* cobalt platinum nickel silicide (CoPtNi$_6$Si$_8$) [Pm, No. 6], at 10 GPa: DFT (PBEsol) largest Pt–ligand distance in the first coordination shell 2.717 Å, dilatation ΔV/V -4.656 %
* WC-type niobium(III) nitride [P$\bar{6}$m2, No. 187]: DFT (PBE) (remark: doubtful: it includes the strain energy of another functional's geometry) relative energy (rocksalt phase = 0) -174.8 meV atom⁻¹
* PbMgSeTe [R3m, No. 160]: r2SCAN+rVV10+SOC electron effective mass m* 0.34 m_e
* Al$_5$PAs$_4$ [I$\bar{4}$, No. 82]: DFT (PBE) (remark: without LO-TO splitting) highest optical phonon frequency at Γ 397 cm^-1
* AgCuAl$_2$ intermetallic [P2/m, No. 10], -2.4% biaxial strain in the (001) plane: DFT (PBE) unit cell dimension a 4.519 Å, cell length b 2.830 Å, cell parameter along the c axis 5.063 Å, D$_{calc}$ 6.133 g/cm^3, mean distance to the closest neighbouring atom 2.666 Å, shortest bond length from Cu to its first coordination sphere 2.666 Å
* PbSiGe2 [P3m1]: MACE-MPA-0 (machine-learned potential) (remark: without LO-TO splitting) highest optical phonon frequency at Γ 323 cm^-1
* H$_2$NiO$_2$ [P$\bar{3}$m1, No. 164], started as P-3m1: r2SCAN+rVV10 shear modulus (VRH average) 47.66 GPa, Young's modulus E in the Hill approximation 118.8 GPa, elastic constant C$_{11}$ 195.8 GPa, elastic constant C$_{12}$ 80.66 GPa, elastic constant C$_{13}$ 34.62 GPa, elastic constant C$_{33}$ 86.70 GPa
* AgIn [P-6m2], +4.5% biaxial strain in the (0001) plane: DFT (PBE) (remark: doubtful) strain-induced change in total energy 16.39 meV atom⁻¹
* lead zirconium sulfide (Pb$_3$Zr$_2$S$_7$) [I4/mmm, No. 139]: DFT (PBE) calculated E$_{gap}$ 0.4 eV
* indium aluminum antimonide (InAl$_3$Sb$_4$) [R3m, No. 160]: DFT-LDA ΔE$_f$ -0.1 eV per atom
* Ca$_2$PBr [P$\bar{6}$m2, No. 187]: HSE06@PBE calculated E$_{gap}$ 2.1 eV
* PtNiGeSi [Pm, No. 6]: DFT-LDA (remark: doubtful: it includes the strain energy of another functional's geometry) ΔE$_f$ -0.5 eV per atom